Calculated properties

A Mo atom (in C6H16MoN3; bonded to 3 N, and to O of the surface) of the adsorbed product of the step O-Mo(NtBu)2(NMe2)* → O-Mo(NtBu)(NMe2)(NH)* + Me2C=CH2 (earlier: Mo(NtBu)2(NMe2)2 binds at O-H and loses NMe2 as HNMe2) on α-cristobalite SiO2(101) slab with single (Q3) silanols at a coverage of 4.9 nm⁻² (coverage 0.61 per nm²) was studied in r²SCAN+rVV10 (remark: the product may have lower forms), where its d_min(Mo–N) equals 1.73 angstrom, its max. Mo-N bond distance equals 1.93 angstrom, its Mo(adsorbate)-O(surface) bond distance equals 1.91 angstrom and its height relative to the topmost heavy atom of the surface before adsorption equals 1.5 angstrom.

Within r²SCAN+rVV10, a Mo atom (in C10H24MoN3; bonded to 3 N, and to O of the surface) of the adsorbed product of the step O-H* + Mo(NtBu)2(NMe2)2 → O-Mo(NtBu)2(NMe2)* + HNMe2 on hydroxylated α-Al2O3 (0001) facet with bridge-bonded OH at a surface concentration of 15.3/nm² (coverage 0.73 per nm²) (remark: the product may have lower forms) is found to have a d_min(Mo–N) of 1.75 angstrom, a max. Mo-N bond distance of 1.99 angstrom, a Mo(adsorbate)-O(surface) bond distance of 1.90 angstrom and a height relative to the topmost heavy atom of the surface before adsorption of 2.0 angstrom.

Within r²SCAN+rVV10, a Mo atom (bonded to 4 N, and to O and Ru of the surface) of intact adsorbed Mo(NMe2)4 on Ru(0001), with a quarter layer of O in hcp hollows (2×2) (coverage 0.99 per nm²) (remark: partly dissociated, with a bond stretched by over 18%) is found to have a d_min(Mo–N) of 1.96 angstrom, a max. Mo-N bond distance of 2.35 angstrom, a Mo(adsorbate)-O(surface) bond distance of 2.15 angstrom, a Mo(adsorbate)-Ru(surface) bond distance of 2.48 angstrom and a height relative to the topmost heavy atom of the surface before adsorption of 1.3 angstrom.

A Mo atom (in C10H24MoN3; bonded to 3 N, and to Si of the surface) of the adsorbed product of the step Si-H* + Mo(NtBu)2(NMe2)2 → Si-Mo(NtBu)2(NMe2)* + HNMe2 on Si(100)-(2×1), with one H on each dimer atom (coverage 0.85 per nm²) was studied in r²SCAN+rVV10 (remark: the product may have lower forms), where its d_min(Mo–N) equals 1.75 angstrom, its max. Mo-N bond distance equals 1.95 angstrom, its Mo(adsorbate)-Si(surface) bond distance equals 2.62 angstrom and its height relative to the topmost heavy atom of the surface before adsorption equals 2.7 angstrom.